Q: What does MS-PBEl give for Ba₂ZrSnO₆ (space group R3̄)?
A: The ΔH_mix relative to BaSnO₃ (R3̄c) and BaZrO₃ (R3̄c) is -23.70 meV/atom.